First-principles data

crystal	space group	system	functional	remark	E_form [eV/atom]	measured
monoclinic WMoS₂Se₂	Pm	nanosheet, 1 monolayer	r²SCAN+D3(BJ)	-	-0.8	-
rhombohedral YGaAl₂O₆	R3	-	MACE-MPA-0+D3(BJ) (machine-learned potential)	-	-3.0	-
Ta4Nb2AsPC4	Cm	-	DFT-PBEsol	-	-0.2	-
orthorhombic lanthanum sulfide (La₂S₃)	Pnma	-	revPBE+D3	doubtful: it includes the strain energy of another functional's geometry	-2.3	formation enthalpy = -1287 kJ/mol, or -2.668 eV/atom (orthorhombic)
beta-NbNO	-	-	RPBE	doubtful: it includes the strain energy of another functional's geometry	-1.6	-
monoclinic RbK₅Cl₆	C2/m	-	DFT-PBEsol	-	-2.0	-
Fe2Co2Ni	Imm2	-	DFT-PBE	-	0.0	-
orthorhombic TiGeO₄	Cmmm	-	DFT-PBEsol	-	-2.5	-
SnPb3Te4	Pm-3m	-	r²SCAN+rVV10	-	-0.4	-
orthorhombic K₄NaAgCl₆	Cmmm	-	DFT-PBE	-	-1.7	-
orthorhombic HfTa₂Ge₂Si₄	C222	-	DFT-PBEsol	-	-0.5	-
2H-tungsten disulfide	-	nanosheet, 1 monolayer	PW91	doubtful: it includes the strain energy of another functional's geometry	-0.9	-
TaWMo2S8	Cm	-	r²SCAN+rVV10	doubtful: it includes the strain energy of another functional's geometry	-1.1	-
layered LiMoO₂	R3̄m	-	DFT-PBEsol	-	-2.0	-
orthorhombic WTiS₄	Imma	-	DFT-r2SCAN	-	-1.0	-
rhombohedral Ca₄Si₅Ge₃	R3m	-	DFT-r2SCAN	-	-0.5	-
SnBiSbTe4	-	sheet	SCAN	doubtful: it includes the strain energy of another functional's geometry	-0.1	-
orthorhombic copper germanium selenide	Imm2	-	DFT-PBEsol	doubtful: it includes the strain energy of another functional's geometry	-0.2	formation enthalpy = -173.9 kJ/mol (298 K, EMF)
tetragonal Zr₂CN	P4/mmm	-	DFT (LDA)	doubtful: it includes the strain energy of another functional's geometry	-1.6	-
Ta2NbGe6	C222	-	DFT-PBE	-	-0.3	-
wurtzite cadmium sulfide	-	-	PET-OMAD-S (machine-learned potential)	-	-0.6	formation enthalpy = -162 kJ/mol, or -0.84 eV/atom (α (hexagonal), 298 K)
monoclinic Mo₂ReS₃Se₃	Cm	-	rev-vdW-DF2	-	-0.6	-
ZrTi2N3	P-3m1	-	BLYP	doubtful: it includes the strain energy of another functional's geometry	-1.9	-
monoclinic Sc₄InN₅	C2/m	-	DFT-PBE	doubtful: it includes the strain energy of another functional's geometry	-1.4	-